CoIrAl2 (space group Fm-3m, #225) by r²SCAN + SOC -> Co orbital moment for magnetization along the c axis -0.002 μB, Ir orbital moment for magnetization along the c axis 0.005 μB, Co orbital magnetic moment (spin quantization axis along a) 0.035 μB, Ir orbital magnetic moment (spin quantization axis along a) 0.010 μB